Simulation summary

crystal & symmetry & case & method & remark & calculated energy gap E$_g$ at 12.5% elongation (top of the filled states to bottom of the empty states, vanishing if the solute adds free electrons or holes) [eV] & calculated energy gap E$_g$ at 15% elongation (top of the filled states to bottom of the empty states, vanishing if the solute adds free electrons or holes) [eV] & calculated energy gap E$_g$ at 17.5% elongation (top of the filled states to bottom of the empty states, vanishing if the solute adds free electrons or holes) [eV] & calculated energy gap E$_g$ at 20% elongation (top of the filled states to bottom of the empty states, vanishing if the solute adds free electrons or holes) [eV] & calculated energy gap E$_g$ at 22.5% elongation (top of the filled states to bottom of the empty states, vanishing if the solute adds free electrons or holes) [eV] \\
\hline
elemental silicon & Fd-3m & ordered substitutional alloy with O occupying 1/16 of the Si sites, Si$_{15}$O, Imm2, net charge 0, tensile axis [111], other σ$_{ij}$ = 0 & r2SCAN & the cell distorts with no load, and only one orientation of that was followed; on a k-mesh that may miss the band edges & 0.42 & 0.16 & 0.00 & 0.00 & 0.00 \\